| crystal | space group | functional | average QTAIM charge of Ba [e] | average QTAIM charge of Pb [e] | average QTAIM charge of Te [e] |
|---|---|---|---|---|---|
| BaPb₄Te₅ | Immm | r²SCAN+rVV10 | 1.37 | 0.78 | -0.90 |